Calculated properties

According to HSE06, Sc2Se (100) (Pnma, #62) (10.8 Å slab) has a calculated Eg of 0.00 eV. At the HSE06 level, rock-salt strontium sulfide (110) (4.2 Å slab) shows a calculated Eg of 3.56 eV. Experiment gives bulk SrS (rock salt, Fm-3m) a band gap of 4.3 eV (indirect). According to HSE06, a (110) surface slab of Rb2TeO2F4 (~10 Å thick ({10-10} of the parent hexagonal lattice), outermost Rb replaced by K) has a calculated Eg of 5.03 eV. According to HSE06, the (010) surface of Cd5S2Se2Te (Cm) (6.4 Å film) has a calculated Eg of 2.43 eV. According to HSE06, the (110) surface of rutile TiO2 (P42/mnm) (13.0 Å film) has a calculated Eg of 3.56 eV. Measurements on bulk TiO2 (rutile, P42/mnm) find a band gap of 3.0 eV (direct). According to HSE06, La4Sc (110) (I4/mmm, #139) (5.1 Å slab) has a calculated Eg of 0.00 eV. At the mTASK level, Ba4Mg4PbGe3 (I4mm, #107) shows a calculated Eg of 0.00 eV. At the evGW0@r2SCAN level, zinc telluride (P-1, #2) shows a calculated Eg of 2.41 eV. Experiment gives ZnTe (F-43m) a band gap of 2.26 eV (298 K). At the r2SCAN level, Ga2AsBi (I-42d) shows a calculated Eg of 0.00 eV. According to r2SCAN, AlBiO4 (Cmmm, #65) has a calculated Eg of 0.35 eV. According to HSE06, Mg3Rh2NiIn3 (P-62m, #189) has a calculated Eg of 0.00 eV. At the HSE06+D3(BJ) level, BiSbSSe2 (P2/m, #10) shows a calculated Eg of 0.24 eV. According to HSE06, B5As3Sb2 (100) (C2, #5) (3.9 Å slab) has a calculated Eg of 0.00 eV. According to r2SCAN, Ca6Pt5Au (001) (Immm, #71) (7.3 Å slab) has a calculated Eg of 0.00 eV. According to HSE06, Mn3FeSe4F4 (P3m1, #156) has a calculated Eg of 0.00 eV. According to r2SCAN+D4, K3OBr (101) (P4/mbm, #127) (10.6 Å slab) has a calculated Eg of 0.81 eV.